Computed values

formula	symmetry	method	AgBr–AgCl mixing energy (Fm-3m endmembers as reference) [meV atom⁻¹]
ordered AgBr0.5Cl0.5	P4/mmm	PBEsol	6.153
ordered AgBr0.25Cl0.75	Pm-3m	PBEsol	4.882